Computed values

With linear response in PBEsol, we obtain for rock-salt lanthanum monotelluride (Fm-3m, No. 225) an electron-phonon coupling λ of 0.42.